r²SCAN on HSE06 geometries gives N on O's site next to S on O's site in monoclinic HfO2 (space group P21/c) (charge 0, spin 1/2, on the O site with 4 Hf at a mean 2.20 Å and the O site with 3 Hf at a mean 2.08 Å, about C1 symmetry) (remark: this charge is never the stable one) a N↑ − N↓ summed over all Hf atoms of 0.04 electrons, a N↑ − N↓ summed over all N atoms of 0.43 electrons, a N↑ − N↓ summed over all O atoms of 0.14 electrons and a N↑ − N↓ summed over all S atoms of 0.37 electrons.